RPBE run on diffusion of the interstitial N along the coincidence interface of B20 CoSi(001) with Ti-terminated TiN(111), matched at 6:15 surface cells, rotated by 0°, TiN strained by 1.5% and -2.4% (remark: the same calculation in r2SCAN missed its lab check; an idealized interface; not relaxed in its magnetic state; the interface was relaxed in a higher electronic state) finished: energy change on moving the defect from bulk CoSi to the boundary (negative if energetically favourable) = -3.39 eV